First-principles data

| compound | symmetry | system | theory | remark | result | measured |
|---|---|---|---|---|---|---|
| ordered Ge0.6Si0.4 | R-3m, #166 | ε_biax = +4.5% in the (0001) plane | PET-OMAD-S (machine-learned potential) | - | V/N 23 A^3/atom | - |
| Sn6STe5 | P-3m1 | at 1 GPa | PBEsol | - | V/N 29 A^3/atom | - |
| Rb2AuBr | R-3m | - | PBEsol | - | conduction-band effective mass 0.38 m0 | - |
| YLa3S6 | P3m1, #156 | ε_biax = -1.5% in the (11-20) plane | HSE06 | - | calculated direct band gap 2.980 eV | - |
| Sn2Zn2As3Sb | C2, #5 | - | SG4 | - | V/N 26 A^3/atom | - |
| Ge2RuNbO6 | R3, #146 | - | r²SCAN | doubtful: it includes the strain energy of another functional's geometry | formation enthalpy -1.7 eV atom⁻¹ | - |
| CdRbSbBr5Cl | P1, #1 | - | optB88-vdW | - | calculated VBM–CBM gap 3.0 eV | - |
| Sc2Se3 | Pnma, #62 | - | SevenNet-l3i5 (machine-learned potential) | - | K_0 70 GPa | - |
| NiCu3 | Pm-3m | - | PBEsol | - | density of states N(E) averaged over approximately E_F ± 0.2 eV 0.585 states/eV per atom; average Fermi velocity 4.481 10⁵ m/s; intraband plasma frequency ω_p (isotropic average) 6.172 eV; direction-averaged resistivity scaling figure of merit (ρ_0λ) 7.766 10⁻¹⁶ Ω m² | - |
| Cu8Ag | I4/mmm, #139 | ε_biax = +0.8% in the (001) plane | HSEsol | doubtful: the k-mesh, or the interpolation on it, may be too coarse | density of states N(E) averaged over approximately E_F ± 0.2 eV 0.226 states/eV per atom | - |
| Pt3PdIr4 | I4/mmm, #139 | - | HSE06 | - | lowest optical-branch frequency at the BZ center (negative for an imaginary mode) 72.96 cm^-1 | - |
| Ag3NaBr3I | P4/mmm, #123 | - | HSE06 | - | calculated density 5.575 g cm⁻³; mean nearest-neighbour (NN) spacing 2.943 angstrom; cell parameter a 5.887 angstrom; unit-cell parameter c 6.130 angstrom; average distance from Na to its 6 nearest neighbors 2.984 angstrom; average distance from Ag to its 6 nearest neighbors 2.984 angstrom | - |
| TiSi3C4 | P3m1, #156 | pressurized to 5 GPa | PET-OMAD-S (machine-learned potential) | - | V/N 11 A^3/atom | - |
| černýite (SnCdCu2S4) | - | uniaxial [100] strain of +3.6%, laterally clamped | HSE06 | - | calculated direct band gap 1.092 eV; ΔE vs. the undeformed cell 7.453 meV atom⁻¹; applied uniaxial stress (σ > 0 for tension) 3.035 GPa | unstrained SnCdCu2S4 (stannite, I-42m): band gap = 1.29 eV (direct) |
| La2NCl | R-3m, #166 | - | MACE-MPA-0 (machine-learned potential) | - | Hill shear modulus 31.60 GPa; E_Hill 81.19 GPa; elastic modulus C11 104.3 GPa; elastic modulus C12 44.42 GPa; elastic modulus C13 37.95 GPa; elastic modulus C33 115.8 GPa | - |
| Al2BP2As | P3m1, #156 | - | PET-MAD-S 1.6+D3(BJ) (machine-learned potential) | - | lowest optical-branch frequency at the BZ center (negative for an imaginary mode) 100.6 cm^-1; average lattice thermal conductivity at 300 K 61.46 W/(m·K); κ_L perpendicular to c at 300 K 66.01 W/(m·K); c-axis component of the lattice thermal conductivity tensor at 300 K 52.37 W/(m·K); average κ_L at 300 K (isotopically pure) 61.88 W/(m·K) | - |
| Zn3HgSeS3 | Pmm2, #25 | - | r²SCAN | - | conduction-band effective mass 0.14 m0 | - |
| ordered Sc0.8In0.2N | Immm, #71 | - | r²SCAN | - | calculated VBM–CBM gap 1.0 eV | - |
| CaCdSi | Cmcm | - | r2SCAN+D4 | - | density of states N(E) averaged over approximately E_F ± 0.4 eV 0.162 states/eV per atom | - |
| TaNiGa | F-43m | -2% biaxial strain in the (001) plane | PET-OMat-S (machine-learned potential) | - | lowest optical-branch frequency at the BZ center (negative for an imaginary mode) 189.4 cm^-1 | - |
| AuZrMgLi | F-43m, #216 | - | HSE06 | - | calculated VBM–CBM gap 0.6 eV | - |
| In2Zn2CaBa | P-3m1, #164 | - | r²SCAN | - | formation enthalpy -0.5 eV atom⁻¹ | - |
| Cu5InF8 | I-4 | - | SevenNet-0 (machine-learned potential) | - | formation enthalpy -1.4 eV atom⁻¹ | - |
| CuTi2ZrO | I4/mcm, #140 | keeping the ZrTi2PdO lattice | r²SCAN | - | phonon-limited basal-plane resistivity at 300 K 120.0 micro-ohm cm; c-axis ρ_e-ph at 300 K 77.34 micro-ohm cm; electron-phonon coupling constant λ 0.604; conduction-electron mean free path at 300 K 1.649 nm | - |
| Al5CoLa | P4/mmm, #123 | pressurized to 6 GPa | r²SCAN | - | lowest optical-branch frequency at the BZ center (negative for an imaginary mode) 154.6 cm^-1 | - |
| Co3NbTi4 | P4/mmm, #123 | - | r²SCAN | doubtful: the cells may be in different spin or electronic states, so their differences needn't come from the stated change | V/N 14 A^3/atom | - |
| Pb3GeS3Se | Pmmm, #47 | - | r2SCAN+rVV10 | doubtful: it includes the strain energy of another functional's geometry | formation enthalpy -0.5 eV atom⁻¹ | - |
| Cd2SnRb2Te4 | C2/m, #12 | - | HSEsol | - | calculated direct band gap 1.708 eV | - |
| In3MgBa | I-4m2, #119 | - | r²SCAN | - | density of states N(E) averaged over approximately E_F ± 0.2 eV 0.310 states/eV per atom | - |
| GaInSe2Te | Cm, #8 | ε_biax = -1.5% in the (001) plane | r2SCAN+D3(BJ) | without LO-TO splitting | highest-frequency Γ mode without LO–TO splitting 303 cm^-1 | - |
| Cd2ZnMgTe4 | Cm, #8 | ε_biax = -1.5% in the (010) plane | evGW0@PBEsol | - | calculated VBM–CBM gap 1.9 eV | - |
| ordered V3Mo0.5W1.5 | Amm2, #38 | - | PBEsol | - | density of states N(E) averaged over approximately E_F ± 0.2 eV 0.985 states/eV per atom | - |